Simulation summary

Crystal, Case, Theory, Remark, Quadrupole coupling C_Q of ¹¹⁵In [MHz]
amorphous In-Zn oxide (In:Zn = 5:1), "In atom (bonded to 5 O; 3.99 Å from the defect) at interstitial H (charge -1; as H on metal; nearest metals In at 1.9 Å, In at 2.0 Å, In at 2.9 Å, Zn at 3.1 Å and Zn at 3.4 Å)", LAK on r2SCAN geometries, "such values missed their lab check, which had only other elements; a learned potential made the glass; usually not the lowest form at this charge; the sign means little, as η is near 1", 142
amorphous ternary oxide containing indium and gallium in a mole ratio of 3 to 1, "In atom (bonded to 6 O at 2.06 to 2.47 Å), quenched sample no. 7, free of defects", HSE06 on r2SCAN geometries, "such values missed their lab check, which had only other elements; a learned potential made the glass", 346